Simulation summary

At the ωB97M-V/SMD//B3LYP-D4 with 12 explicit outer waters level, aqueous [RuO4]⁻ (tetrahedral, doublet) shows an average total charge on the outer waters (IAO analysis) of -0.23 e.
At the ωB97M-V/SMD//B3LYP-D4 with 12 explicit outer waters level, aqueous-phase H₂NSO₃⁻ (singlet; ligand, in any protonation state: sulfamate) shows an average total charge on the outer waters (IAO analysis) of -0.25 e.
At the ωB97M-V/SMD//B3LYP-D4 with 12 explicit outer waters level, C₃H₅N₂⁺(aq) (singlet, protonated at ring N ×2; ligand, in any protonation state: imidazole) shows an average total charge on the outer waters (IAO analysis) of 0.16 e.
According to ωB97M-V/SMD//B3LYP-D4 with 12 explicit outer waters, aqueous-phase C₃H₆NO₃⁻ (singlet, protonated at alcohol O; ligand, in any protonation state: L-serinate) has an average total charge on the outer waters (IAO analysis) of -0.43 e.
According to ωB97M-V/SMD//B3LYP-D4 with 12 explicit outer waters, the solute C₆H₉N₃O₂ in liquid H2O (singlet, protonated at amine N and ring N; ligand, in any protonation state: L-histidinate) has an average total charge on the outer waters (IAO analysis) of -0.19 e.
According to ωB97M-V/SMD//B3LYP-D4 with 12 explicit outer waters, the solute C₄H₆O₆ in liquid H2O (singlet, protonated at alcohol O ×2 and carboxyl O ×2; ligand, in any protonation state: L-tartrate) has an average total charge on the outer waters (IAO analysis) of 0.11 e.
According to ωB97M-V/SMD//B3LYP-D4 with 12 explicit outer waters, C₅H₆N⁺(aq) (singlet; ligand, in any protonation state: pyridine) has an average total charge on the outer waters (IAO analysis) of 0.10 e.
At the ωB97M-V/SMD//B3LYP-D4 with 12 explicit outer waters level, aqueous C2H4NO2⁻ (singlet, protonated at amide N; ligand, in any protonation state: acetohydroxamate) shows an average total charge on the outer waters (IAO analysis) of -0.46 e.
According to ωB97M-V/SMD//B3LYP-D4 with 12 explicit outer waters, [Cu(OH)(H₂O)₅]+ in water (six-coordinate octahedral, total spin 1/2) has an average total charge on the outer waters (IAO analysis) of 0.28 e.
According to ωB97M-V/SMD//B3LYP-D4 with 12 explicit outer waters, aqueous C2H5N4⁺ (singlet, protonated at ring N ×2; ligand, in any protonation state: 3-amino-1,2,4-triazole) has an average total charge on the outer waters (IAO analysis) of 0.19 e.
According to ωB97M-V/SMD//B3LYP-D4 with 12 explicit outer waters, the solute C₈H₆O₄ in liquid H2O (singlet, protonated at carboxyl O ×2; ligand, in any protonation state: phthalate) has an average total charge on the outer waters (IAO analysis) of 0.13 e.
According to ωB97M-V/SMD//B3LYP-D4 with 12 explicit outer waters, aqueous-phase C₂H₆NO⁻ (singlet; ligand, in any protonation state: ethanolamine) has an average total charge on the outer waters (IAO analysis) of -0.57 e.
At the ωB97M-V/SMD//B3LYP-D4 with 12 explicit outer waters level, aqueous [Au(OH)(H2O)3]²⁺ (square planar, singlet) shows an average total charge on the outer waters (IAO analysis) of 0.75 e.
At the ωB97M-V/SMD//B3LYP-D4 with 12 explicit outer waters level, C₆H₆NO₂⁺(aq) (singlet, protonated at carboxyl O and ring N; ligand, in any protonation state: picolinate) shows an average total charge on the outer waters (IAO analysis) of 0.20 e.
According to ωB97M-V/SMD//B3LYP-D4 with 12 explicit outer waters, C₄H₈NO₄⁺(aq) (singlet, protonated at amine N and carboxyl O ×2; ligand, in any protonation state: L-aspartate) has an average total charge on the outer waters (IAO analysis) of 0.30 e.
At the ωB97M-V/SMD//B3LYP-D4 with 12 explicit outer waters level, the solute HNO₂ in liquid H2O (singlet, protonated at O; ligand, in any protonation state: nitrite) shows an average total charge on the outer waters (IAO analysis) of 0.12 e.